Calculated properties

Compound & Case & Method & Remark & net per-cycle Si growth at 300 °C [atoms/nm²] & net per-cycle Ti growth at 300 °C [atoms/nm²] \\
\hline
thermal ALD of Ti$_{5}$Si$_{3}$ on Si/Ti-terminated Ti$_{5}$Si$_{3}$(0001) using TiCl$_{4}$, SiHCl$_{3}$ and H$_{2}$ in sequence & doses: 10 Pa for 2 s then 100 Pa for 10 s then 100 Pa for 10 s, with 5 s purges & a mean-field microkinetic model on r2SCAN+rVV10//rev-vdW-DF2 (worse than guessing on published processes) & this model missed its lab check; some by-products' volatility is assumed; etching; that may be false, as this functional puts deposition too far uphill & -0.39 & -0.65 \\